Computed values

[DFT-r2SCAN] double perovskite Ba2MoO6Zn(100) slab, O termination above 2 Ba, from the bulk band edges: ionization potential (IP) = 4.1 eV
[DFT-r2SCAN] Cs3NpO4(OH)2·3H2O(100) slab (C2/c), a half-occupied layer of CsO termination above H, from the bulk band edges: ionization potential (IP) = 5.2 eV
[DFT-r2SCAN] silver gallium aluminum selenide (Ag3Ga2AlSe6) (I-4), (103)-oriented surface, 3 Ag termination above 3 Se, 3 Ag, 3 Se and 3 Ga, from the bulk band edges: ionization potential (IP) = 5.5 eV
[DFT-r2SCAN] indium gallium nitride (InGa3N4) (Cm), (11-1)-oriented surface, InGaN2 termination above Ga2N2, from the bulk band edges: ionization potential (IP) = 5.1 eV
[r²SCAN+rVV10] C28H28CdCl2N8 (P-1), (100) surface, ending in half a plane of H over CH, CH (out of C2H3Cl), C (out of 3 C), H, C, CH, 2 C (out of 3 C), CH2Cl (out of C2H3Cl), H, H, H, C2N2, half a plane of H and H, from the bulk band edges: ionization potential (IP) = 5.5 eV
[DFT-r2SCAN] C2CoN7Sr6(110) slab (P21212), 2 Sr termination above N, from the bulk band edges (remark: The ionisation energy lies outside the usual range, so it may be wrong): ionization potential (IP) = 2.9 eV
[DFT-HSE06] sodium lithium gallium arsenide (Na2LiGaAs2) (Cmce), (130)-oriented surface, Na termination above As, Na, LiGa, As, Na and As, from the bulk band edges: ionization potential (IP) = 3.4 eV
[DFT-HSE06] holmium copper sulfide (HoCuS2) (Pnma), (100)-oriented surface, S termination above Ho, from the bulk band edges (remark: 4f levels left out): ionization potential (IP) = 6.3 eV